Task: estimate the r2SCAN result for the (110) facet of W$_4$YbC$_4$ [#87].
Answer: E$_{vac}$ − E$_F$ 2.51 eV

Task: estimate the r2SCAN result for HfPbO$_4$ [#65] (temperature: 300, grain: 20).
Answer: phonon thermal conductivity along the c axis at 300 K from r2SCAN Boltzmann transport calculations 28.53 W m-1 K-1

Q: What does r2SCAN give for HfSr$_2$O$_4$ [#138]?
A: The ρ is 6.51 g/cm3, the E$_{compound}$ − E$_{competing}$ phases is 11 meV/atom and the cohesive energy (E$_{coh}$) is 6.49 eV/atom.

Task: estimate the MPB, on r²SCAN with the gap of G₀W₀@r²SCAN result for BaLaLuTiO6 [Pc] (gap: G0W0).
Answer: minimum wavelength for anomalous GVD in a waveguide 570 nm